Relaxed structures from a DFT study of a free-standing 1.05 nm diameter [10-10] nanowire of Re (P63/mmc); 28 atoms per repeat

They can include metastable forms, forms that only their symmetry keeps from distorting, and reference structures, such as a clean host or a free molecule. Many lattices were held, and may come from another functional.

A wire (28 Re atoms), relaxed in PBEsol:
28
Lattice="4.7774 0 0 0 20.9 0 0 -10.45 18.0999" pbc="T F F"
Re 1.574 4.539 5.826
Re 3.962 5.911 5.826
Re 1.584 1.915 5.94
Re 3.921 3.142 5.861
Re 1.532 7.308 5.861
Re 3.973 8.535 5.94
Re 0.566 0.639 7.935
Re 3.177 1.79 7.934
Re 0.801 3.227 7.931
Re 3.187 4.521 7.894
Re 0.798 5.929 7.894
Re 3.19 7.223 7.931
Re 0.788 8.66 7.934
Re 2.954 9.811 7.935
Re 4.212 0.639 10.165
Re 1.6 1.79 10.166
Re 3.977 3.227 10.169
Re 1.591 4.521 10.206
Re 3.98 5.929 10.206
Re 1.588 7.223 10.169
Re 3.989 8.66 10.166
Re 1.823 9.811 10.165
Re 3.193 1.915 12.16
Re 0.857 3.142 12.239
Re 3.245 7.308 12.239
Re 0.804 8.535 12.16
Re 3.204 4.539 12.274
Re 0.815 5.911 12.274

A wire (28 Re atoms), relaxed in r2SCAN:
28
Lattice="4.7774 0 0 0 20.9 0 0 -10.45 18.0999" pbc="T F F"
Re 1.578 4.534 5.818
Re 3.967 5.916 5.818
Re 1.582 1.902 5.921
Re 3.914 3.122 5.851
Re 1.525 7.328 5.851
Re 3.971 8.548 5.921
Re 0.545 0.624 7.931
Re 3.169 1.776 7.922
Re 0.802 3.219 7.92
Re 3.191 4.515 7.886
Re 0.802 5.935 7.886
Re 3.191 7.231 7.92
Re 0.78 8.674 7.922
Re 2.933 9.826 7.931
Re 4.233 0.624 10.169
Re 1.609 1.776 10.177
Re 3.975 3.219 10.179
Re 1.587 4.515 10.214
Re 3.975 5.935 10.214
Re 1.586 7.231 10.18
Re 3.997 8.674 10.177
Re 1.844 9.826 10.169
Re 3.195 1.902 12.179
Re 0.863 3.122 12.249
Re 3.252 7.328 12.249
Re 0.807 8.548 12.179
Re 3.199 4.534 12.282
Re 0.81 5.916 12.282

A wire (28 Re atoms, net moment 3.1 μB), relaxed in r2SCAN:
28
Lattice="4.7774 0 0 0 20.9 0 0 -10.45 18.0999" pbc="T F F"
Re 1.579 4.541 5.815
Re 3.968 5.909 5.815
Re 1.583 1.902 5.922
Re 3.909 3.12 5.852
Re 1.52 7.33 5.852
Re 3.972 8.548 5.923
Re 0.542 0.62 7.925
Re 3.167 1.775 7.921
Re 0.807 3.215 7.919
Re 3.192 4.515 7.885
Re 0.803 5.935 7.885
Re 3.196 7.235 7.919
Re 0.778 8.675 7.922
Re 2.93 9.83 7.925
Re 4.236 0.62 10.175
Re 1.611 1.775 10.178
Re 3.97 3.215 10.181
Re 1.586 4.515 10.215
Re 3.974 5.935 10.215
Re 1.582 7.235 10.181
Re 3.999 8.675 10.178
Re 1.847 9.83 10.175
Re 3.194 1.902 12.178
Re 0.869 3.12 12.248
Re 3.257 7.33 12.247
Re 0.805 8.548 12.177
Re 3.198 4.541 12.285
Re 0.81 5.91 12.285
